First-principles data

## acac_ad + H2O2_ad → Hacac_ad + OOH_ad on the (111) surface of Pt, Hacac: acetylacetone (enol), acac: acetylacetonate
optB88-vdW//rev-vdW-DF2 results
remark: the same calculation in rev-vdW-DF2 missed its lab check; a lower minimum lies just before the saddle; the top lies below the separated reactants or products
ΔE‡ from the separately adsorbed reactants: -0.17 eV

## reaction Zr(MeCp)* + H* → Zr* + MeCpH* on Al-terminated D023-ZrAl3(110), MeCpH: 1-methylcyclopentadiene
RPBE//rev-vdW-DF2 results
remark: the path's real top is probably higher; a lower minimum lies just before the saddle; only an estimate, as no saddle converged
ΔE‡ from the separately adsorbed reactants: 2.94 eV

## the reaction ZrCp2Cl2* + SiCl3* → ZrCp2Cl* + SiCl4* on Si-terminated ZrSi2(021) (axes c < a < b)
optB88-vdW//rev-vdW-DF2 results
remark: the same calculation in rev-vdW-DF2 missed its lab check; the top lies below the separated reactants or products
ΔE‡ from the separately adsorbed reactants: 1.20 eV

## surface reaction W(CH3)Br4* + H* ⟶ WBr4* + CH4* on the W(110) slab
RPBE//rev-vdW-DF2 results
remark: the barrier may be far too high, as the path may not begin at the reactant's lowest pose; the path's real top is probably higher; only an estimate, as no saddle converged
ΔE‡ from the separately adsorbed reactants: 0.81 eV

## MoI4* + H* → MoI3* + HI* on Si-terminated Mo3Si(110) with a H precoverage of 14.8 per nm², in-plane cell area 1.35 nm²
optB88-vdW//rev-vdW-DF2 results
remark: the same calculation in rev-vdW-DF2 missed its lab check on clean surfaces' barriers; the layer rearranges into a higher form than its reference, and a lower one may exist; an adsorbed state may be short-lived; the barrier may be far too high, as the path may not begin at the reactant's lowest pose; only an estimate, as no saddle converged
ΔE‡ from the separately adsorbed reactants: 2.54 eV

## TiF* + H* → Ti* + HF* over the Si/Ti-terminated Ti5Si3 (0001) surface
RPBE//rev-vdW-DF2 results
remark: the program warned about an electronic state
ΔE‡ from the separately adsorbed reactants: 2.97 eV

## the reaction Ir(CH2CHCH2)(CO)3* + H* → Ir(CO)3* + CH3CHCH2* on Ir(211) precovered with 5.5 H per nm², 1.82 nm² cell
rev-vdW-DF2 results
remark: this method missed its lab check on clean surfaces' barriers; an adsorbed state may be short-lived; it may split as it lands; only an estimate, as no saddle converged
ΔE‡ from the separately adsorbed reactants: 0.58 eV

## reaction Rh(C2H4)2(acac)* + O* → Rh(CH3C(O)CHC(CH2)O)(C2H4)2* + OH* on Rh(111) precovered with 7.6 O per nm², 1.57 nm² cell, acac: acetylacetonate
r2SCAN+rVV10//rev-vdW-DF2 results
remark: the same calculation in rev-vdW-DF2 missed its lab check on clean surfaces' barriers; the layer has a lower arrangement that the search missed; the layer rearranges into a higher form than its reference, and a lower one may exist; the search may have missed a lower arrangement of the layer; the slab's lower magnetic state isn't used
ΔE‡ from the separately adsorbed reactants: 0.89 eV

## surface reaction Al(CH3)2(ads) + RuCl4(ads) → Al(CH3)2Cl(ads) + RuCl3(ads) on Al/Ru-terminated RuAl(110)
optB88-vdW//rev-vdW-DF2 results
remark: the same calculation in rev-vdW-DF2 missed its lab check
ΔE‡ from the separately adsorbed reactants: 0.56 eV

## the reaction Si2H6* + Cl* → SiH3SiH2* + HCl* on Si-terminated tetragonal MoSi2(112) precovered with 8.1 Cl per nm², 1.24 nm² cell
RPBE//rev-vdW-DF2 results
remark: the surface itself rearranges; the layer has a lower arrangement that the search missed; the barrier may be too high, as the path starts above the reactants' lowest state; the layer rearranges into a higher form than its reference, and a lower one may exist; may include a further rebuilding of the surface
ΔE‡ from the separately adsorbed reactants: 2.37 eV

## reaction MoO2(acac)2* + H* → MoO2(acac)* + Hacac* on Mo(110) precovered with 4.6 H per nm², 1.75 nm² cell, Hacac: acetylacetone (enol), acac: acetylacetonate
RPBE//rev-vdW-DF2 results
remark: an adsorbed state may be short-lived; the barrier may be too high, as the path starts above the reactants' lowest state; the barrier may be too low, as DFT didn't follow the whole path; a lower path may have been missed; only an estimate, as no saddle converged
ΔE‡ from the separately adsorbed reactants: 2.16 eV

## Langmuir–Hinshelwood step NbCl5* + Si* → NbCl4* + SiCl* on Si-precovered (13.7 Si per nm²), Si-terminated NbSi2(10-12), in-plane cell area 1.53 nm²
rev-vdW-DF2 results
remark: this method missed its lab check on clean surfaces' barriers; a ligand has nearly left the adsorbed molecule; the surface itself rearranges; the layer has a lower arrangement that the search missed
ΔE‡ from the separately adsorbed reactants: 0.69 eV

## reaction PtCl2(CO)2* + Si* → PtCl(CO)2* + SiCl* on Si-terminated PtSi(011) (axes b < a < c) precovered with 15.8 Si per nm², in-plane cell area 1.58 nm²
optB88-vdW//rev-vdW-DF2 results
remark: the same calculation in rev-vdW-DF2 missed its lab check on clean surfaces' barriers; the surface itself rearranges; an adsorbed state may be short-lived; the search may have missed a lower arrangement of the layer; a lower path, on which other bonds change too, may exist; the barrier may be too low, as DFT didn't follow the whole path; DFT didn't follow the whole path; further bonds break past the saddle
ΔE‡ from the separately adsorbed reactants: 1.03 eV

## Langmuir–Hinshelwood step TaF5* + Si* → TaF4* + SiF* on Si-precovered (11.8 Si per nm²), Si-terminated TaSi2(10-12), in-plane cell area 1.53 nm²
r2SCAN+rVV10//rev-vdW-DF2 results
remark: the same calculation in rev-vdW-DF2 missed its lab check on clean surfaces' barriers; the surface itself rearranges; the barrier may be too low, as DFT didn't follow the whole path; DFT didn't follow the whole path
ΔE‡ from the separately adsorbed reactants: 0.99 eV

## reaction ScCl3* + SiCl3* → ScCl2* + SiCl4* on Sc/Si-terminated ScSi(010) (axes c < a < b)
RPBE//rev-vdW-DF2 results
remark: only an estimate, as no saddle converged; a reactant or product has no intact minimum; further bonds break past the saddle
ΔE‡ from the separately adsorbed reactants: 3.92 eV

## elementary step Al(C2H5)2* + NiCl2* → Al(C2H5)2Cl* + NiCl* on Al-terminated NiAl(100)
optB88-vdW//rev-vdW-DF2 results
remark: the same calculation in rev-vdW-DF2 missed its lab check
ΔE‡ from the separately adsorbed reactants: 0.53 eV

## reaction TiF4* + Al* → TiF3* + AlF* on Al-terminated γ-TiAl(110) precovered with 17.5 Al per nm², in-plane cell area 1.37 nm²
r2SCAN+rVV10//rev-vdW-DF2 results
remark: the same calculation in rev-vdW-DF2 missed its lab check on clean surfaces' barriers; the barrier may be too low, as DFT didn't follow the whole path; the slab's lower magnetic state isn't used
ΔE‡ from the separately adsorbed reactants: 1.03 eV

## SiH4(a) + F(a) → SiH3(a) + HF(a) on Mo5Si3(110) (Si-terminated)
optB88-vdW//rev-vdW-DF2 results
remark: the same calculation in rev-vdW-DF2 missed its lab check; only an estimate, as no saddle converged
ΔE‡ from the separately adsorbed reactants: 1.43 eV

## NH3(a) + Cl(a) → NH2(a) + HCl(a) on Ni2Al3(10-11) (Al-terminated)
RPBE//rev-vdW-DF2 results
remark: a lower minimum lies just before the saddle
ΔE‡ from the separately adsorbed reactants: 1.66 eV

## the reaction H2* + Cl* → HCl* + H* on Si-terminated IrSi(011) (axes b < a < c) precovered with 8.9 Cl per nm², 1.57 nm² cell
RPBE//rev-vdW-DF2 results
ΔE‡ from the separately adsorbed reactants: 0.75 eV
activation barrier for the back reaction starting from separately adsorbed products: 1.71 eV

## H2O_ads + I_ads → HI_ads + OH_ads on mixed Al/Cu-terminated η2-CuAl(001) (b < c < a)
rev-vdW-DF2 results
remark: this method missed its lab check; a lower minimum lies just before the saddle
ΔE‡ from the separately adsorbed reactants: 1.08 eV